Simulation summary

With DFT-PBEsol, we obtain for Mo3VS8 (space group P-6m2) (remark: doubtful: it includes the strain energy of another functional's geometry) an enthalpy of formation of -1.1 eV per atom.